Simulation summary

C10H12S4 (P-1, triclinic) was studied in r2SCAN+rVV10 shifted to the HSE06 gap, where its direct absorption edge (α = 1 μm⁻¹) equals 3.13 eV, its computed energy difference ΔE (absorption onset minus band gap) equals 0.19 eV, its direct absorption edge (α = 10 μm⁻¹) equals 3.56 eV, its coefficient of direct absorption for 589 nm light equals 0.00 per μm and its photovoltaic efficiency limit of a 0.5 μm film from direct optical transitions equals 3.8 %.
Within r2SCAN+rVV10, Zr2SiAsSe2 (P-4m2, tetragonal) is found to have an incompressibility of 109 GPa.
Within r²SCAN, ordered Mg0.5Zn0.5Hf2 (P4/mmm, tetragonal) is found to have a shear elastic modulus of 44.2 GPa, a tensile modulus of 114 GPa, a Poisson ratio of 0.29, a ρ_calc of 10.6 g/cm³, a bulk modulus (K) of 87.5 GPa and a universal anisotropy factor A_U of 6.6.
Pd2Mg3Ca (P6/mmm, hexagonal) was studied in r²SCAN, where its fractional change in magnetic moment per fractional change in volume equals 0.07 and its bulk modulus (K) equals 58.4 GPa.